Computed values

RbIrF6 [R-3m] | hybrid DFT (HSE06) | theoretical direct band gap 2.02 eV
Sc4IrGa12 [Im-3m] | DFT (r2SCAN) | formation energy from the elements -0.56 eV atom⁻¹
α-tantalum(211) | DFT (r2SCAN) | surface formation energy 2.94 J/m2; vs measured: Ta (bcc, Im-3m): mean surface energy = 2.8 J/m²
monoclinic Li4P2O8·4H2O [P2_1/c, no. 14] | r²SCAN+rVV10 | formation energy from the elements -1.73 eV atom⁻¹
SrZrSe3 [Pnma], compare: mixture | RPBE against the same mixture relaxed again | RPBE formation energy with respect to the mixture of competing phases 60 meV atom⁻¹
monoclinic O6Sc5 [C2/m, no. 12] | DFT (r2SCAN) | magnetic moment 0.00 μ_B/atom
cubic ordered Mg0.75Hg0.25Te [P-43m, no. 215] | DFT (r2SCAN) | shear modulus 13 GPa | elastic modulus (E) 36 GPa
triclinic CuF6Pb [P-1, no. 2] | r²SCAN+U | atomic volume 13.7 Å³/atom